Computed values

Q: What does r²SCAN+rVV10 give for K2ReF6 in P-3m1?
A: The density is 4.84 g/cm³, the energy above competing phases is -54 meV/atom and the cohesive energy is 4.49 eV/atom.

Task: estimate the GGA-PBE result for Lu3O4Br in P4/mmm.
Answer: density 8.27 g/cm³, energy above competing phases 172 meV/atom and cohesive energy 6.38 eV/atom